Computed values

Task: estimate the SCAN result for V2TaNbO8 (C222) (remark: doubtful: it includes the strain energy of another functional's geometry).
Answer: enthalpy of mixing ΔH_mix from the I-4m2 end members VNbO4 and VTaO4 1.330 meV atom⁻¹